* O dangling bond (backed by one Si) near the interface of SiO2 on Si(001) under 1.5% biaxial tension, within non-crystalline SiO2, 5.4 Å from interface no. 1: TASK (remark: one site in one model; one charge is only metastable; the same calculation in HSE06 missed its lab check) Fermi energy relative to the Si VBM at which charge states 0 and -1 are equally stable -0.68 eV
* V_N near the Si3N4/Si(001) interface, 3-coordinated site (all Si) in amorphous Si3N4, 0.2 Å away from interface 2: r2SCAN (remark: one site in one model; one charge is only metastable; a nearby site is lower; a lower state of another sort isn't counted; the same calculation in HSE06 missed its lab check) Fermi energy relative to the Si VBM at which charge states +3 and +1 are equally stable -0.22 eV, Fermi energy relative to the Si VBM at which charge states +2 and +1 are equally stable -0.27 eV
* Si dangling bond (backed by three Si) near the interface of HfO2/SiO2 on Si(001) (model 2), 0.8 Å inside the Si from interface 1, where its top (001) surface meets SiO2: r2SCAN (remark: one site in one model; the same calculation in HSE06 failed its lab check) Fermi energy relative to the Si VBM at which charge states 0 and -1 are equally stable 0.55 eV